compound, system, functional, elevation of H relative to its starting height at an elapsed time of 1.92 fs [Å], elevation of H relative to its starting height at an elapsed time of 4.2 fs [Å], elevation of H relative to its starting height at an elapsed time of 7.23 fs [Å], elevation of H relative to its starting height at an elapsed time of 11.25 fs [Å], elevation of H relative to its starting height at an elapsed time of 18.03 fs [Å]
"Si(110), with one H on each top Si atom, then modified (added HF: 3.2 per nm²)", "recoil ejection of H from the surface, kick along the outward normal to the H atom, which has 1 H-Si bond to the surface and lies 0.03 Å below the highest atom, 1.25 nm² cell at 0 K, one trajectory after a recoil of 4.369 eV", r2SCAN molecular dynamics, 0.54, 1.06, 1.55, 2.01, 2.55